{"formula": "Al at the Σ11 (113)[1-10] symmetric tilt grain boundary in fcc Rh", "case": "1.19 solute atoms per nm²", "xc": "DFT-PBEsol", "remark": "the same calculation in r2SCAN missed its lab check", "segregation energy at the most stable site, relative to the most stable site in bulk Rh (negative = bound) [eV]": -0.13}